Simulation summary

## Mo(NH<sub>2</sub>)F<sub>3</sub>* → Mo(NH<sub>2</sub>)F<sub>2</sub>* + F* on the Mo/N-terminated β-Mo<sub>2</sub>N(001) surface
rev-vdW-DF2 results
remark: an earlier saddle may be higher
stretched Mo-F bond length in the TS geometry (bond breaking): 3.40 Å
magnitude of the imaginary frequency at the transition state in the rigid-slab approximation: 52 cm-1
net Bader charge of the adsorbate at the transition state: -1.27 e
zero-point vibrational energy correction to the forward reaction barrier: -0.03 eV

## the reaction MoOF4* + H* → MoOF3* + HF* on Mo(110)
rev-vdW-DF2 results
remark: the saddle is only one stage's, and another may be higher; DFT didn't follow the whole path
stretched Mo-F bond length in the TS geometry (bond breaking): 2.18 Å
F-H bond length in the transition state (forming bond): 1.13 Å
magnitude of the imaginary frequency at the transition state in the rigid-slab approximation: 625 cm-1
net Bader charge of the adsorbate at the transition state: -1.95 e
zero-point vibrational energy correction to the forward reaction barrier: -0.07 eV